| Crystal | Symmetry | System | Theory | Median mean free path of heat-carrying phonons [nm] | Median velocity of the phonons responsible for heat conduction [km/s] | Median relaxation time of heat-carrying phonons [ps] |
|---|---|---|---|---|---|---|
| InAl2P3 | Cc | at 600 K | r2SCAN | 220 | 3.3 | 57 |